Crystal, Case, Method, Remark, Result
Si-substituted rutile TiO2 (1 Si_Ti per 16-f.u. cell), "stress-free, space group Fmmm, the ideal rutile cell's axes a ≤ b", PBEsol on r2SCAN+rVV10 geometries, not checked against measurements, average Born effective charge of O along the a axis -3.01 e; average Born effective charge of O along the b axis -3.01 e; average dynamical effective charge of oxygen in the c direction -3.65 e
rutile TiO2 supercell (16 formula units) with 1 Ta substituting for Ti and 1 N for O, "most stable configuration found, cell and ions fully relaxed, Cm symmetry, ideal rutile axes (a ≤ b)", PBEsol on r2SCAN+rVV10 geometries, not checked against measurements, average Born effective charge of O along the a axis -3.11 e; average Born effective charge of O along the b axis -3.11 e; average dynamical effective charge of oxygen in the c direction -3.77 e; average Born effective charge of N along the a axis -3.61 e; average Born effective charge of N along the b axis -3.61 e; average dynamical effective charge of nitrogen in the c direction -4.42 e
perovskite CaZrO3, "(111) film at 0% biaxial strain, space group P21/c, pseudocubic axes a ≤ b ≤ c", PBEsol on r2SCAN+rVV10 geometries, not checked against measurements, average Born effective charge of O along the a axis -2.70 e; average Born effective charge of O along the b axis -2.76 e; average dynamical effective charge of oxygen in the c direction -2.76 e
rutile-phase TiO2 doped substitutionally with 1 Al in place of Ti and interstitially with 1 H per 8 formula units, "lowest-energy configuration found, (101) film coherently strained to MoO2, space group P1, ideal rutile axes", PBEsol on r2SCAN+rVV10 geometries, not checked against measurements; for one orientation of the dopants, average Born effective charge of O along the a axis -2.48 e; average Born effective charge of O along the b axis -2.53 e; average dynamical effective charge of oxygen in the c direction -3.25 e; average Born effective charge of H along the a axis 0.62 e; average Born effective charge of H along the b axis 0.58 e; average dynamical effective charge of hydrogen in the c direction 0.48 e